Calculated properties

We ran DFT (PBEsol) on Mo$_{3}$WC$_{4}$ (space group #8) and found that its formation enthalpy is 0.2 eV/atom.